crystal, case, functional, remark, log10 of the zero-point-corrected reverse rate per second (at 125 °C), log10 of the zero-point-corrected reverse rate per second (at 400 °C)
a C dangling bond (backed by three Si) near the interface of SiO2 on the polar faces of 4H-SiC (model 4), "0.8 Å into the 4H-SiC from interface 2, the C face, (000-1), of 4H-SiC against SiO2, total charge 0, reaction: C• + H2 → C-H + H", r2SCAN+rVV10 + transition-state theory with a kT/h prefactor, one path at one site in one model; the products have a lower arrangement; the same calculation in HSE06 missed its lab check, 8.2, 10.4
O-vacancy defect near the interface of an amorphous SiO2 film on amorphous InGaZnO4 (model #2), "5.4 Å into the amorphous SiO2 from interface 1, total charge +1, reaction: Si-H-Si → Si-Si + H on a nearby anion", HISS + transition-state theory with a kT/h prefactor, one path at one site in one model; the products have a lower arrangement; not checked against measurements, -8.8, 0.3